Calculated properties

1. BaTeO$_{3}$ (No. 4): r²SCAN electron effective mass m$_{n}$* (density of states) 5.3 m_e, effective density of states in the conduction band at room temperature 3.1e+20 per cm³, energy difference between the first and second conduction bands 0.00 eV, hole effective mass m$_{h}$* 11 m_e, hole DOS effective mass 7.7 m_e, hole effective density of states (Nv) at room temperature 5.3e+20 per cm³
2. Li$_{3}$GaF$_{6}$ (No. 33): r²SCAN electron effective mass m$_{n}$* (density of states) 0.75 m_e, effective density of states in the conduction band at room temperature 1.6e+19 per cm³, energy difference between the first and second conduction bands 0.90 eV, hole effective mass m$_{h}$* 11 m_e, hole DOS effective mass 9.5 m_e, hole effective density of states (Nv) at room temperature 7.3e+20 per cm³
3. Cs$_{3}$Au$_{2}$Br (No. 123): r²SCAN electron effective mass m$_{n}$* (density of states) 1.1 m_e, effective density of states in the conduction band at room temperature 3e+19 per cm³, energy difference between the first and second conduction bands 0.95 eV, hole effective mass m$_{h}$* 0.49 m_e, hole DOS effective mass 0.46 m_e, hole effective density of states (Nv) at room temperature 7.9e+18 per cm³
4. SrZnOSe (No. 62): r²SCAN electron effective mass m$_{n}$* (density of states) 0.25 m_e, effective density of states in the conduction band at room temperature 3.1e+18 per cm³, energy difference between the first and second conduction bands 1.00 eV, hole effective mass m$_{h}$* 0.66 m_e, hole DOS effective mass 0.99 m_e, hole effective density of states (Nv) at room temperature 2.5e+19 per cm³